First-principles data

r2SCAN run on C15 NdPt₂, (331) surface plane, outermost layer Nd, subsurface 3 Pt finished: work function = 3.4 eV
r²SCAN with HSE06 band edges run on BeCdSi₂P₄ (space group I-4, tetragonal), missing beryllium atom (remark: further charges may be stable) finished: zero phonon line (electron capture at charge +1) = 1.14 eV, relaxation energy (electron capture at charge +1) = 1.12 eV
r²SCAN+rVV10 with HSE06 band edges run on W₃Te₂Se₄ (space group P-6m2, hexagonal), nitrogen substituting for tellurium finished: transition level above valence band (0/-1) = 0.71 eV, transition level below conduction band (0/-1) = 0.38 eV
r2SCAN run on Cu₂ZnO₄ (space group Fd-3m, cubic), (311) surface plane, outermost layer 3 O, subsurface O, from the bulk band edges finished: electron affinity = 6.5 eV
r2SCAN run on Sr₂Cu₂S₃ (space group C2/m, monoclinic), (20-1) surface plane, outermost layer Cu, subsurface S finished: outer atoms move out from slab middle (Cu) = -0.55 Å
HSE06 run on HfSe₂.₂₅S₀.₇₅ (space group P2₁/m, monoclinic), randomly substituted solid solution finished: calculated band gap with spin-orbit coupling = 1.16 eV, calculated least direct gap = 1.54 eV, calculated gap bowing = 0.45 eV
HSE06 run on SrSbF₅ (space group Pbcm, orthorhombic), (100) surface plane, outermost layer 2 F, subsurface Sb, from the bulk band edges finished: electron affinity = 1.8 eV
HSE06 run on double perovskite Ca₃WO₆, (001) surface plane, outermost layer O, subsurface Ca, from the bulk band edges finished: ionization energy = 6.1 eV
r²SCAN+rVV10 run on Sb₂Po₂S (space group R-3m, rhombohedral) finished: exfoliation energy = 23.2 meV/Å², exfoliation energy = 72 meV/atom, layer ionisation energy = 4.67 eV
r²SCAN with HSE06 band edges run on KNaNdTaO₅ (space group P4/nmm, tetragonal), hydrogen in an interstitial position, in the growth that favours it most (remark: further charges may be stable) finished: formation energy with Fermi level in mid gap = 0.78 eV
r²SCAN+rVV10 with HSE06 band edges run on Sr₂SnS₄ (space group Ama2, orthorhombic), missing tin atom (remark: further charges may be stable) finished: transition level above valence band (+3/+2) = 0.09 eV, transition level below conduction band (+3/+2) = 3.52 eV, transition level above valence band (+2/0) = 1.46 eV, transition level below conduction band (+2/0) = 2.15 eV, transition level above valence band (0/-2) = 2.31 eV, transition level below conduction band (0/-2) = 1.30 eV
HSE06 run on Ba₂CuSi₂O₇ (space group P-42₁m, tetragonal), (001) surface plane, outermost layer 2 Ba, subsurface 2 O, from the bulk band edges finished: electron affinity = -0.3 eV
r²SCAN with HSE06 band edges run on SrZn₂(AsO₄)₂ (space group P2₁/c, monoclinic), zinc on the strontium site finished: emission width at 300 K (electron capture at charge +1) = 0.71 eV
r2SCAN run on SrAgGa (space group P-6m2, hexagonal), (10-10) surface plane, outermost layer Sr, subsurface Ga finished: work function = 2.6 eV
r2SCAN run on PbTi₂O₆ (space group C2/m, monoclinic), single Pb ↔ Ti site swap, charge: 0 finished: energy to exchange two nearby atoms = 1.84 eV
r2SCAN run on Tl₃PO₄ (space group P6₃, hexagonal), (11-20) surface plane, outermost layer Tl, subsurface Tl, from the bulk band edges finished: electron affinity = 2.2 eV
HSE06 run on Cs₂CoO₃ (space group Cmce, orthorhombic), (001) surface plane, outermost layer CsO, subsurface CsO and Co, from the bulk band edges finished: electron affinity = 1.9 eV
r2SCAN run on Ta₅Se₈ (space group C2/m, monoclinic), (11-1) surface plane, outermost layer Se, subsurface Se and TaSe₂ finished: work function = 4.5 eV
HSE06 run on NbO(AsO₄) (space group P4/n, tetragonal), nickel substituting for niobium (remark: further charges may be stable) finished: transition level above valence band (+2/+1) = 0.72 eV, transition level below conduction band (+2/+1) = 4.12 eV, transition level above valence band (+1/-1) = 1.66 eV, transition level below conduction band (+1/-1) = 3.17 eV, transition level above valence band (-1/-3) = 2.34 eV, transition level below conduction band (-1/-3) = 2.50 eV
r²SCAN+rVV10 with HSE06 band edges run on BaCuScTe2Se (space group Cmcm), Sc vacancy (remark: further charges may be stable) finished: transition level above valence band (-1/-3) = 0.27 eV, transition level below conduction band (-1/-3) = 0.75 eV
r2SCAN run on La₃FeGaS₇ (space group P6₃, hexagonal) finished: nearest neighbours (Ga–S) = 2.24 Å, nearest neighbours (Fe–S) = 2.52 Å, nearest neighbours (La–S) = 2.88 Å
r²SCAN+rVV10 run on Ba2SiTe2Se2 (space group P21/m), (001) surface, ending in Ba over Te finished: surface energy = 0.5 J/m²
r²SCAN with HSE06 band edges run on tetragonal Mg₂TiO₄, samarium substituting for magnesium, site 4c at 0.25 0.25 0.38 (remark: further charges may be stable) finished: emission width at 300 K (hole capture at charge 0) = 0.67 eV
HSE06 run on YBS3O12 (space group C2/c), interstitial Y finished: transition level above valence band (+3/+1) = 2.92 eV, transition level below conduction band (+3/+1) = 4.65 eV, transition level above valence band (-2/-3) = 6.96 eV, transition level below conduction band (-2/-3) = 0.60 eV